crystal & symmetry & system & theory & remark & calculated band gap [eV] & expt. \\
\hline
monoclinic Ba2InPbP(010) surface & P21/m & film 4.7 angstroms in thickness & HSEsol & - & 0.6 & - \\
monoclinic RaCoN3(010) surface & C2/m & film 6.7 angstroms in thickness & HISS & doubtful: the run may have ended in a false, metastable or unconverged electronic or spin state & 0.0 & - \\
Ca2Y4AlGaO2 & I4/mmm & - & HSE06 & - & 0.0 & - \\
tetragonal Ba3LaAg4 & P4/mmm & - & optB88-vdW & - & 0.0 & - \\
monoclinic Mg2AlGa3Te8 & C2 & - & B3PW91 & - & 2.7 & - \\
monoclinic Mg2Al3GaTe8 & C2 & - & LDA & - & 1.7 & - \\
tetragonal zinc(II) oxide(110) surface & I4/m & film 5.8 angstroms in thickness & GW (G₀W₀@PBEsol) & - & 4.0 & bulk ZnO (wurtzite, P63mc): band gap = 3.37 eV (bulk) \\
Ba2Zn2SiSn & P-6m2 & (11-20) surface, 9.0 Å film & HSE06 & - & 0.5 & - \\
MgZrNi2 & - & thin (010)-oriented layer, ≈10-Å-thick layer, indices in the ordered crystal's lattice basis & HSE06 & - & 0.0 & - \\
orthorhombic Zr2BN(001) surface & Cmcm & film 8.0 angstroms in thickness & HSE06 & - & 0.0 & - \\
orthorhombic GaAlSe3 & Cmc21 & - & MN12-SX & - & 1.8 & - \\
cubic LiZrRhSn(110) surface & F-43m & film 6.8 angstroms in thickness & HISS+SOC & - & 0.2 & - \\
monoclinic VAlO3(100) surface & P21/m & film 4.9 angstroms in thickness & vdW-DF2 & not the ground state & 0.3 & - \\
rhombohedral Ti2VMo2(0001) surface & R-3m & film 4.5 angstroms in thickness & PBEsol+DMFT & - & 0.0 & - \\
Sr8Te3Se3 & C2/m & - & HSE06 & - & 0.0 & - \\
ZrAu2Al2 & P4/nmm & - & PBEsol & - & 0.0 & - \\
CsCo2S2 & I4/mmm & - & HSE06 & - & 0.0 & - \\
orthorhombic Cu2SiS3(100) surface & Cmc21 & film 16.2 angstroms in thickness & HSE06 & - & 2.7 & bulk Cu2SiS3 (phase not stated): band gap = 2.56 eV \\
orthorhombic LaScPtNiZn4 & Amm2 & - & HISS & - & 0.0 & - \\
tetragonal Ag8Ge & I4/mmm & - & r2SCAN+SOC & - & 0.0 & - \\
orthorhombic Sr5Ca(010) surface & Pmmn & film 6.2 angstroms in thickness & HSE06 & - & 0.0 & - \\
orthorhombic thallium(I) triiodide & Pnma & - & HSE06 & - & 2.6 & - \\
tetragonal CoPtPdNi5 & P4/mmm & - & PBEsol & - & 0.0 & - \\
trigonal Sc3Zn2Ga(11-20) surface & P-3m1 & film 4.7 angstroms in thickness & HSE12s & - & 0.0 & - \\
orthorhombic cadmium selenate(100) surface & Pmn21 & film 13.1 angstroms in thickness & LDA & - & 2.0 & - \\
monoclinic MgSe2(010) surface & C2/m & film 8.9 angstroms in thickness & HSE06 & - & 0.8 & - \\
V6WMn & P4/mmm & - & r2SCAN+rVV10 & - & 0.0 & - \\
cubic CoFe(110) surface & Pm-3m & film 4.0 angstroms in thickness & TM & - & 0.0 & bulk CoFe (phase not stated): band gap = 0 eV (metallic, no gap) \\
tetragonal TiVO4(100) surface & I41md & film 9.7 angstroms in thickness & HSE06 & doubtful & 0.4 & - \\
YPt2Cu2 & I4/mmm & (100) surface, 3.7 Å film & PBEsol & - & 0.0 & - \\
TiTaWAl & - & thin (110)-oriented layer, thickness ≈ 12 Å, Ag substituted for the outermost Al & HSE06 & - & 0.0 & - \\
orthorhombic ScAsSe(001) surface & Pnma & film 4.5 angstroms in thickness & HISS & - & 1.1 & - \\